Calculated properties

We ran MACE-MPA-0 (machine-learned potential) on NbZrTa₂N₄ (space group Pmm2) and found that its lowest Γ-point phonon frequency excluding acoustic modes (imaginary reported as negative) is 108.2 cm-1.
When PtCu₂Al (space group F-43m) is calculated with MACE-MPA-0 (machine-learned potential), the lowest Γ-point phonon frequency excluding acoustic modes (imaginary reported as negative) is 113.1 cm-1.
We ran AM05 on δ-Pd₂Al₃ (space group P-3m1) and found that its lowest Γ-point phonon frequency excluding acoustic modes (imaginary reported as negative) is 149.4 cm-1.
When MgHgZn₂Se₄ (space group R3m) is calculated with r2SCAN, the lowest Γ-point phonon frequency excluding acoustic modes (imaginary reported as negative) is 25.08 cm-1, the mean phonon thermal conductivity κ_ph at a temperature of 300 K is 1.889 W/mK, the basal-plane (⊥ c) lattice thermal conductivity at T = 300 K is 2.619 W/mK and the orientation-averaged phonon thermal conductivity at 300 K for isotopically pure material is 1.949 W/mK.
When VSn₂S₆ (space group R-3) (on the lattice of ZrSn2S6) is calculated with HSE06+D3(BJ), the lowest Γ-point phonon frequency excluding acoustic modes (imaginary reported as negative) is -160.8 cm-1.
We ran LDA on Mg₂Al₂S₃Te₂ (space group P-3m1) (at 4.5 GPa) and found that its lowest Γ-point phonon frequency excluding acoustic modes (imaginary reported as negative) is 38.92 cm-1.
When RuCu₂Al (space group F-43m) is calculated with vdW-DF-C09, the lowest Γ-point phonon frequency excluding acoustic modes (imaginary reported as negative) is 185.7 cm-1.
We ran PET-OMAD-S+D3(BJ) (machine-learned potential) on MgCdHg₂S₄ (space group P3m1) and found that its lowest Γ-point phonon frequency excluding acoustic modes (imaginary reported as negative) is 14.88 cm-1, its mean phonon thermal conductivity κ_ph at a temperature of 300 K is 1.472 W/mK, its basal-plane (⊥ c) lattice thermal conductivity at T = 300 K is 1.973 W/mK, its κ_L,c(300 K) is 0.471 W/mK and its orientation-averaged phonon thermal conductivity at 300 K for isotopically pure material is 1.492 W/mK.
We ran PBEsol on Ta2Pb (space group Cmcm) and found that its lowest Γ-point phonon frequency excluding acoustic modes (imaginary reported as negative) is 62.18 cm-1.
We ran r2SCAN on Cd₅SSe₃Te (space group R3m) (+1.2% uniaxial strain along [11-20]) and found that its lowest Γ-point phonon frequency excluding acoustic modes (imaginary reported as negative) is 21.80 cm-1.
We ran HSE06 on white tin (Sn) (+0.5% uniaxial strain along [001]) and found that its lowest Γ-point phonon frequency excluding acoustic modes (imaginary reported as negative) is 48.01 cm-1.
We ran PBEsol on Cs₂Ag₂SeTe (space group P-6m2) (on the lattice of Rb2Ag2SeTe) and found that its lowest Γ-point phonon frequency excluding acoustic modes (imaginary reported as negative) is 46.83 cm-1.
When CaLaAsSe (space group R3m) is calculated with PET-OMAD-S (machine-learned potential), the lowest Γ-point phonon frequency excluding acoustic modes (imaginary reported as negative) is 104.5 cm-1.
When Cs3Rb2AuSb2 (space group R-3m) is calculated with PBEsol, the lowest Γ-point phonon frequency excluding acoustic modes (imaginary reported as negative) is 31.84 cm-1, the mean high-frequency relative permittivity is 7.372 and the directionally averaged long-wavelength refractive index is 2.715.
We ran PBEsol on SrTiF6 (space group R-3m) (-1.5% biaxial strain in the (0001) plane) and found that its lowest Γ-point phonon frequency excluding acoustic modes (imaginary reported as negative) is -48.72 cm-1, its mean high-frequency relative permittivity is 2.707, its directionally averaged long-wavelength refractive index is 1.645 and its linear birefringence (e-ray index minus o-ray index) is 0.040.
When cinnabar-type HgSe is calculated with r2SCAN, the lowest Γ-point phonon frequency excluding acoustic modes (imaginary reported as negative) is 29.86 cm-1, the mean high-frequency relative permittivity is 8.636 and the directionally averaged long-wavelength refractive index is 2.939. Experimentally, HgSe (F-43m) has an electronic permittivity of 12.2 and a refractive index of 3.46 (at 589 nm).
We ran optB88-vdW on NbPtS₂Se₂ (space group P-3m1) and found that its lowest Γ-point phonon frequency excluding acoustic modes (imaginary reported as negative) is 26.73 cm-1.
When Nb₂AlC (space group R3m) is calculated with r2SCAN, the lowest Γ-point phonon frequency excluding acoustic modes (imaginary reported as negative) is 179.0 cm-1.
When CdAu2Sn (space group Pm) is calculated with SevenNet-l3i5 (machine-learned potential) (remark: doubtful: it relaxed to a cell whose proportions differ from the given one's by over 8%), the lowest Γ-point phonon frequency excluding acoustic modes (imaginary reported as negative) is 32.66 cm-1.
We ran PBEsol on chalcopyrite CuInS2 (space group I-42d) (-1.5% biaxial strain in the (001) plane) and found that its lowest Γ-point phonon frequency excluding acoustic modes (imaginary reported as negative) is 71.89 cm-1, its mean phonon thermal conductivity κ_ph at a temperature of 300 K is 11.43 W/mK, its basal-plane (⊥ c) lattice thermal conductivity at T = 300 K is 10.96 W/mK, its κ_L,c(300 K) is 12.36 W/mK and its orientation-averaged phonon thermal conductivity at 300 K for isotopically pure material is 11.50 W/mK. Experiment gives unstrained CuInS2 (chalcopyrite, I-42d) a thermal conductivity of 0.037 W/(cm K).
We ran HSE06+D3(BJ) on 1T-NbSe2 (space group P-3m1) (+1.8% shear strain between [11-20] and [0001]) and found that its lowest Γ-point phonon frequency excluding acoustic modes (imaginary reported as negative) is 159.5 cm-1.
We ran PET-OMat-S (machine-learned potential) on Re₂CoZn (space group P4mm) and found that its lowest Γ-point phonon frequency excluding acoustic modes (imaginary reported as negative) is 124.4 cm-1.
When Co₄Si (space group I4/m) (-0.5% uniaxial strain along [001]) is calculated with PBEsol, the lowest Γ-point phonon frequency excluding acoustic modes (imaginary reported as negative) is 192.5 cm-1.
We ran PBEsol on RhAsTe (space group Pca2₁) and found that its lowest Γ-point phonon frequency excluding acoustic modes (imaginary reported as negative) is 102.4 cm-1.
When A15 Mo₃Si is calculated with HISS, the lowest Γ-point phonon frequency excluding acoustic modes (imaginary reported as negative) is 157.3 cm-1.
When Sb₃Se₂ (space group R-3m) (-1.2% biaxial strain in the (0001) plane) is calculated with GAM, the lowest Γ-point phonon frequency excluding acoustic modes (imaginary reported as negative) is 10.30 cm-1.
When Cr₃Co₄Zn (space group R-3m) is calculated with MACE-MPA-0 (machine-learned potential), the lowest Γ-point phonon frequency excluding acoustic modes (imaginary reported as negative) is 103.2 cm-1.
When ZnLaScCd (space group F-43m) is calculated with HSE06, the lowest Γ-point phonon frequency excluding acoustic modes (imaginary reported as negative) is 90.25 cm-1.
When LiInS₂ (space group P-4m2) is calculated with LDA, the lowest Γ-point phonon frequency excluding acoustic modes (imaginary reported as negative) is 93.11 cm-1.
When double perovskite Ba₂YSbO₆ is calculated with r2SCAN+D3(BJ), the lowest Γ-point phonon frequency excluding acoustic modes (imaginary reported as negative) is 20.75 cm-1, the mean high-frequency relative permittivity is 3.954, the directionally averaged long-wavelength refractive index is 1.988 and the linear birefringence (e-ray index minus o-ray index) is 0.000.
We ran HSE06 on MgZnSi₂Sb₃P (space group P1) (-1.6% uniaxial strain along [001]) and found that its lowest Γ-point phonon frequency excluding acoustic modes (imaginary reported as negative) is 60.92 cm-1.
We ran PBEsol on Ba3Hf2PbO9 (space group P-3m1) and found that its lowest Γ-point phonon frequency excluding acoustic modes (imaginary reported as negative) is 49.06 cm-1, its mean high-frequency relative permittivity is 5.001, its directionally averaged long-wavelength refractive index is 2.236 and its linear birefringence (e-ray index minus o-ray index) is -0.003.